Calculated properties

At the r²SCAN on r²SCAN+rVV10 geometries level, paired Al_Hf and V_O at the 180° DW on (100) in o-Hf0.5Zr0.5O2 (Pca2_1) (tetragonal pattern maintained, in-register polar layers, cation planes alternating along the c axis, defect charge +1, sites (0, 0, 0) and (0.25, -0.25, -0.25) in nonpolar parent coordinates, O site with CN = 3, DW area per defect 51 Å²) (remark: not checked against measurements; the wall slides freely from some places; the fixed cell favours places midway through a step; the wall is held partway through a step, so it depends on the defects' spacing; uncorrected for its images' field, which can attract the wall) shows a binding energy to the wall (positive if they attract) of 0.392 eV.
According to r²SCAN on r²SCAN+rVV10 geometries, Zr in place of Hf at the head-to-tail 90° domain wall on (011) in polar orthorhombic (Pca21) Hf0.5Zr0.5O2 (a twin that exchanges b and c, by the operation (a,c,b), cations ordered in planes that alternate along a, charge 0, defect at (0, 0, 0) of the non-polar parent's cell, one defect per 75 Å² of wall) (remark: not checked against measurements) has a binding energy to the wall (positive if they attract) of 0.002 eV and a size of its energy difference between the two domains of 0.000 eV.